DFT results

According to PBEsol, Sc on Ir's site at the 1/2⟨110⟩ 60° dislocation in Ir in Fm-3m (Burgers vector 1/2⟨110⟩, line along ⟨110⟩, glide plane (111), one defect per 8.1 Å of line) has a distance from Sc to its nearest atom (in the bulk) of 2.69 Å and a Löwdin charge of Sc (in the bulk) of 0.12 e.